formula	symmetry	system	functional	remark	result
WTiAgNaO6	No. 146	-	LDA (VWN)	doubtful: it includes the strain energy of another functional's geometry	energy of mixing from Na2TiWO6 and Ag2TiWO6 in the R3 structure -0.243 meV/atom
In2Ga3BAl2P8	No. 6	-	PBEsol	-	bulk modulus 84 GPa
SnSc2O5	-	film with its surfaces parallel to the (001) planes, ca. 10 Å thick, in the ordered crystal's own setting, outermost O sites occupied by Se	PBEsol	-	mean distance to the nearest neighbour 2.110 Å; height between the outermost atoms 12.31 Å; distance from a replaced site to the nearest atom of the rest of the film 2.630 Å
Al2PAs	R3m	-	PBEsol	-	lowest optical phonon at the zone centre (negative if imaginary) 85.09 cm⁻¹; mean electronic relative permittivity 8.911
Hf3C2N	No. 139	-	PBEsol	-	energy of formation -1.4 eV per atom
Pb2CGe	No. 160	(11-20) slab, film thickness 6.2 Å	PBE	doubtful: the cells may differ in a second way, such as a distortion that only some of them made, so their differences needn't come from the stated change	mean distance to the nearest neighbour 2.187 Å; distance between the film's outermost nuclei 5.431 Å; shortest distance between two atoms 1.280 Å
hexagonal close-packed Re	-	(11-20) slab, film thickness 12.4 Å	PBEsol	-	density of states within about 0.2 eV of the Fermi level 0.846 states/eV per atom
CoNiSi4	P4/mmm	(101) surface, 9.2 Å film	PBEsol	-	surface energy 1.5 J/m²